Calculated properties

1. C(0001) [P63/mmc] on top of Cs2S(001) [Pnma]: r2SCAN+rVV10 shortest distance across 3.35 Å, interface dipole 1.40 eV
2. TiC(100) [Fm-3m] on top of BaZnOS(010) [Cmcm]: r2SCAN+rVV10 shortest distance across 2.62 Å, interface dipole 0.271 eV
3. VP(10-10) [P63/mmc] on top of AlGaAs2(100) [P-4m2] [zincblende (110)]: r2SCAN+rVV10 shortest distance across 2.28 Å, interface dipole 0.297 eV
4. Pnma IrSi(101) on R3c BiAlO3(11-20): r2SCAN+rVV10 shortest distance across 1.66 Å
5. ScSb(100) [Fm-3m] on top of AgAlSe2(110) [I-42d]: r2SCAN+rVV10 shortest distance across 2.61 Å, interface dipole -0.474 eV
6. Hf3Te2(001) [I4/mmm] on top of Sr3As4(110) [Fdd2]: r2SCAN+rVV10 shortest distance across 2.94 Å, interface dipole 0.641 eV
7. Al2O3(01-12) [R-3c] on top of SiO2(10-11) [P3221], lattice match 2: r2SCAN+rVV10 shortest distance across 1.62 Å
8. NiSi(111) [Pnma] on top of HfSe3(10-1) [P21/m], lattice match 2: r2SCAN+rVV10 shortest distance across 2.33 Å, interface dipole -0.898 eV
9. Pm-3n Nb3Ge(100) on Pnna GeAsSe(001): r2SCAN+rVV10 shortest distance across 2.49 Å, interface dipole -1.67 eV
10. SrGa4(103) [I4/mmm] on top of Cs2S(101) [Pnma]: r2SCAN+rVV10 shortest distance across 2.34 Å, interface dipole 2.54 eV
11. Al(110) [Fm-3m] on top of Ag2GeO3(010) [P212121], lattice match 3: r2SCAN+rVV10 shortest distance across 1.75 Å, interface dipole -0.812 eV
12. Pt(111) [Fm-3m] on top of Na2S(111) [Fm-3m]: r2SCAN+rVV10 shortest distance across 2.52 Å, interface dipole 3.80 eV
13. SmRh(100) [Pm-3m] on top of CaO(100) [Fm-3m]: r2SCAN+rVV10 shortest distance across 2.15 Å, interface dipole 2.41 eV
14. P4/mmm FePt(100) on P63/mmc CuAlO2(10-10): r2SCAN+rVV10 shortest distance across 2.26 Å, interface dipole -0.276 eV
15. Ti(0001) [P63/mmc] on top of Sb2S3(101) [Pnma]: r2SCAN+rVV10 shortest distance across 2.33 Å, interface dipole -0.553 eV
16. Ir2P(111) [Fm-3m] on top of InN(10-10) [P63mc]: r2SCAN+rVV10 shortest distance across 2.04 Å, interface dipole 0.398 eV